(11-20)-oriented CaMgGe2Si2 surface (No. 160), 3.8 Å thick by PBEsol => surface formation energy 0.8 J/m²
InGa2Al3P6 (No. 157) by PET-MAD-S 1.6 (machine-learned potential) => longitudinal sound velocity vl (polycrystalline) 6.372 km/s, isotropic aggregate VS 3.638 km/s, θD from elastic constants 434.6 K
InGa5N6 (No. 146), S atom occupying a N lattice site (S_N) (site 2 of 4), substituted fraction x = 1/12 by PBE => cell length a 5.794 angstrom, lattice constant c 16.39 angstrom, average distance from the impurity site to the 4 nearest atoms 2.393 angstrom, atomic volume change ΔΩ/Ω0 6.578 %
SnPtS3Se (Pm), sheet, 2 layers by PBE+D3(BJ) => nearest-neighbor distance averaged over all atoms 2.446 angstrom, separation of the outermost nuclei along the surface normal 8.223 angstrom, average layer spacing d_avg 5.406 angstrom
ordered In0.5Ga0.5S (No. 160), freestanding sheet, 1 ML by PBE+D3(BJ) => calculated band gap 2.0 eV
GaAlNP (Pmm2) by PBEsol => cell length a 3.487 angstrom, length of lattice vector b 3.530 angstrom, lattice constant c 4.896 angstrom
Y3Se2S (No. 71) by PBE (remark: doubtful: it includes the strain energy of another functional's geometry) => excess enthalpy over a mechanical mixture of Fm-3m YS and Fm-3m YSe -2.832 meV per atom
(110)-oriented ordered RbCl0.5I0.5 surface (No. 123), 14.6 Å thick by revPBE+D3(BJ) => surface formation energy 0.3 J/m²